- monoclinic Os₂GaP (space group P2₁, #4): DFT-r2SCAN (remark: doubtful) directional harmonic mean hole mass ⟨1/mh*⟩⁻¹ 0.681 mₑ
- monoclinic ordered Ge₂.₅Si₀.₅N₄ (space group Pm, #6), +1% uniaxial strain along [010]: DFT (LDA) directional harmonic mean hole mass ⟨1/mh*⟩⁻¹ 1.512 mₑ